C_3≡C• near the diamond(111) interface with SiO2, 0.9 Å into the diamond from interface 2 by DFT-HSE06 (remark: one site in one model; one charge is only metastable; this method failed its lab check on Si and SiC) => transition level above valence band of diamond (+1/0) -0.04 eV